Computed values

| Compound | Space group | Theory | net spin moment [μB/atom] |
|---|---|---|---|
| SrMgAsH | No. 156 | HSE06 | 0.00 |
| Li<sub>3</sub>Sr<sub>3</sub>H<sub>7</sub>F<sub>2</sub> | No. 123 | r2SCAN | 0.00 |
| LiSn | No. 198 | r2SCAN | 0.00 |
| Cs5(N3)Cl4 | P4/mmm | r2SCAN+rVV10 | 0.00 |
| Au<sub>2</sub>SnSb<sub>3</sub> | No. 148 | r2SCAN+rVV10 | 0.00 |
| WPdP<sub>8</sub> | No. 5 | r2SCAN | 0.00 |
| LiPt<sub>2</sub>Cu | No. 10 | r2SCAN | 0.00 |
| LiHfRh<sub>2</sub> | No. 225 | r2SCAN | 0.00 |
| KBaCu<sub>2</sub>As<sub>2</sub> | No. 164 | r2SCAN | 0.00 |
| ScMoCrGa | No. 131 | r2SCAN+rVV10 | 0.00 |
| MgTeO<sub>4</sub> | No. 65 | r2SCAN | 0.00 |
| KYPt<sub>2</sub>As<sub>2</sub> | No. 194 | PBEsol | 0.00 |